| compound | symmetry | system | theory | remark | result |
|---|---|---|---|---|---|
| non-crystalline In–Ga–Zn oxide with [In]:[Ga]:[Zn] = 1:4:1 | - | Ga atom (bonded to 4 O at 1.80 to 1.89 Å), defect-free, quenched sample 6 | r2SCAN meta-GGA | such values missed their lab check; a learned potential made the glass; the sign means little, as η is near 1 | quadrupole coupling C_Q of ⁷¹Ga 11.1 MHz; field-gradient asymmetry η 1 |
| Pd interstitial in a-TiSi | - | relaxed from the largest voids, mean over sites | r2SCAN meta-GGA | a learned potential made the glass | Bader charge of Pd (at the easiest hop's saddle) -1.24 e; Bader volume of Pd (at the easiest hop's saddle) 19.5 Å³; magnetic moment of Pd (at the easiest hop's saddle) 0 μB; distance from Pd to its nearest atom (at the easiest hop's saddle) 2.32 Å |
| InP | - | Si incorporated on the In sublattice, charge +1, Td symmetry | RPBE at r2SCAN's lattice | further local modes may be missing | mean distance from Si to 4 P neighbours (for the defect's Si, 64-site cell, one k-point) 2.310 Å |
| initially clean Ta(110) after adsorption of 26.1 O atoms per nm² | - | 0.92 nm² cell | r2SCAN+rVV10 | a rebuilt layer, which a real surface needn't reach | number of broken back bonds in the cell 18 |
| monoclinic HfO2 | P2_1/c, no. 14 | La-C pair (La_Hf–C_O), on the O site with 3 Hf neighbours at a mean 2.08 Å, net spin 1 μB at charge +2 and 2 μB at charge +1, in a metastable form at charge +2 | HISS | it has rearranged away from the named sites; one charge is never the lowest (negative U); this method missed its lab check | transition level above valence band (+2/+1) 2.82 eV; transition level below conduction band (+2/+1) 3.76 eV |
| Ru (ruthenium metal) | P63/mmc | interstitial N paired with Cl sitting off-centre in the Ru vacancy, 96-site supercell, Cl–N distance 2.50 Å, no shared host neighbors, Cl coordinated by 3 Ru and N by 5 Ru | r2SCAN meta-GGA | - | shortest N-Ru distance 1.96 Å |
| θ-Al2O3 | C2/m, no. 12 | Mg-F pair (Mg_Al–F_O), charge +1, spin 1/2, on the O site with 3 Al at a mean 1.83 Å and the Al site with 6 O at a mean 1.93 Å, about C1 symmetry, nucleus: Al with 4 O at 1.73 to 1.83 Å, 1.83 Å from the atom with the most spin | HSE06 hybrid DFT | HSE06, which gave the structure, may spread the hole too far; the isotropic part lacks core polarization | isotropic ²⁷Al hyperfine coupling a -22.0 MHz; axial ²⁷Al hyperfine coupling b (A∥ = a + 2b) 1.30 MHz |
| trigonal Ta2N | P-31m, no. 162 | bound C–vacancy pair, with the vacancy on the Ta site,, C next to 5 Ta, host N displaced off the lattice sites, including the vacancy's formation, C taken from diamond, removed Ta referred to the pure element | r2SCAN+rVV10 on rescaled r2SCAN geometries | not checked against measurements | solution energy (without zero-point energy) 2.11 eV |
| non-crystalline InGaZnO4 formed by cooling at 270 kelvin per picosecond | - | Ga atom (bonded to 4 O; to 5 O without the defect; 1.95 Å from the defect) at an O vacancy (charge +2; the missing O was bonded to 1 In and 2 Ga; nearest metals Ga at 2.0 Å, In at 2.1 Å, In at 2.8 Å, Ga at 3.0 Å and Ga at 3.1 Å) | HSE06 on r2SCAN geometries | such values missed their lab check; a learned potential made the glass | quadrupole coupling C_Q of ⁷¹Ga -20.9 MHz |
| a-GaZnO (Ga:Zn = 1:2) | - | Zn atom (neighbours O at 1.93, 1.96 and 2.07 Å; nearest metal Zn at 3.00 Å; 1.74 Å from the defect) at an O vacancy with one H 2.9 Å away (charge 0; as H on metal; the missing O was bonded to 1 Ga and 3 Zn; the metals nearest to the vacant site are Zn at 1.7 Å, Zn at 1.9 Å, Ga at 3.4 Å, Zn at 3.4 Å and Ga at 3.6 Å) | r2SCAN meta-GGA | not checked against measurements; a learned potential made the glass; the isotropic part lacks core polarization; this form is never the stable one in HSE06 | isotropic ⁶⁷Zn hyperfine coupling 296 MHz; principal ⁶⁷Zn hyperfine value (smallest in size) 287 MHz; principal ⁶⁷Zn hyperfine value (middle in size) 291 MHz; principal ⁶⁷Zn hyperfine value (largest in size) 312 MHz |
| near-interfacial O_i defect in an a-Al2O3/a-InGaZn4O7 stack | - | 5.7 Å into the amorphous InGaZn4O7 from interface 1, bonded to 1 Ga + 2 Zn at charge +1, bonded to 3 Ga at charge -2 | HISS | one site in one model; includes a wider rearrangement of the stack; the defect moves or rebonds away from this site; not converged with the cell's size; its depth differs with its charge; the same calculation in HSE06 missed its lab check | transition level above valence band of amorphous InGaZn4O7 (0/-2) 2.11 eV |
| h-BN | P6_3/mmc, no. 194 | N-C pair (N_B–C_B), at the measured lattice, charge 0, spin 1/2, about C1 symmetry, nucleus: N with 1 C at 1.28 Å and 1 B at 1.44 Å, 2.21 Å from the atom with the most spin | r2SCAN on HSE06 geometries | - | quadrupole coupling eQVzz/h of ¹⁴N -3.98 MHz; net spin on the atom (in its Voronoi cell) 0.063 electrons |